Calculated properties

| crystal | symmetry | system | functional | result | observed |
|---|---|---|---|---|---|
| BeO | F-43m | at 4 GPa | hybrid DFT (HSE06) | calculated minimum direct band gap 9.748 eV | BeO (P63mc) at ambient pressure: band gap 10.6 eV |
| strontium zirconium oxide | R3̄c | - | DFT-LDA | calculated minimum direct band gap 3.659 eV | - |
| InB₃As₂Sb₂ | P4̄m2 | - | hybrid DFT (HSE06) | calculated minimum direct band gap 0.564 eV; GH 69.97 GPa; VRH Young's modulus 169.1 GPa; elastic modulus C11 200.8 GPa; elastic modulus C12 23.50 GPa; elastic modulus C13 58.82 GPa | - |
| WOCl4 | I4 | -1% biaxial strain in the (001) plane | GLLB-SC | calculated minimum direct band gap 3.285 eV | - |
| SrY₂F₈ | C2/m | - | LDA (VWN) | calculated minimum direct band gap 6.996 eV | - |
| InAl₃SbAs₃ | P3m1 | -3% biaxial strain in the (10-10) plane | hybrid DFT (HSE06) | calculated minimum direct band gap 0.950 eV; elastic strain energy 20.14 meV/atom; mean in-plane normal stress in the tension-positive convention -4.265 GPa | - |
| Zr₃SSe₅ | P3m1 | - | HSE06+D3(BJ) | calculated minimum direct band gap 1.507 eV | - |
| NaAuS₂ | P4/mbm | - | HSEsol | calculated minimum direct band gap 1.874 eV | - |
| Au₂CdZn₃AlGaS₈ | P1 | - | DFT (r2SCAN) | calculated minimum direct band gap 2.160 eV | - |
| Cs3AuCl2 | I4/mmm | - | hybrid DFT (HSE06) | calculated minimum direct band gap 3.225 eV | - |
| cadmium diarsenide | I4₁22 | +1.6% uniaxial strain along [001], other dimensions held | DFT (r2SCAN) | calculated minimum direct band gap 1.111 eV | - |
| ordered Mg₀.₇₅Zn₀.₂₅O | Pmmm | - | r²SCAN0 | calculated minimum direct band gap 6.641 eV | - |
| GaAl2NP2 | Imm2 | - | DFT-LDA | calculated minimum direct band gap 0.562 eV | - |
| brookite (titania) | - | - | DFT (PBEsol) | calculated minimum direct band gap 2.344 eV | band gap 3.2 eV (brookite) |
| yttrium sesquisulfide | C2/m | - | M08-HX | calculated minimum direct band gap 5.104 eV | Y2S3 (monoclinic, P21/m): band gap 2.58 eV |
| K2PI5 | I4mm | - | hybrid DFT (HSE06) | calculated minimum direct band gap 2.640 eV; directionally averaged hole effective mass (harmonic mean) 1.503 m0 | - |